First-principles data

With DFT-PBEsol, we obtain for rhombohedral lithium hexafluoroaurate (#148) (+0.8% biaxial strain in the (0001) plane) an E_strained − E_unstrained of 0.091 meV atom⁻¹ and a mean in-plane stress σ_∥ (positive = tensile) of 0.176 GPa.
Calculations on C15 NbCr₂ (#227) (-2% biaxial strain in the (111) plane) with PET-OMat-S (machine-learned potential) yield an E_strained − E_unstrained of 9.700 meV atom⁻¹ and a mean in-plane stress σ_∥ (positive = tensile) of -5.652 GPa.
Calculations on NbRh (Pmma) (-2% uniaxial strain along [010]) with DFT-PBEsol (remark: doubtful) yield an E_strained − E_unstrained of 6.607 meV atom⁻¹.
With DFT-PBE, we obtain for beta-cristobalite silica (#122) (+0.5% biaxial strain in the (001) plane) an E_strained − E_unstrained of -0.033 meV atom⁻¹ and a mean in-plane stress σ_∥ (positive = tensile) of 0.224 GPa.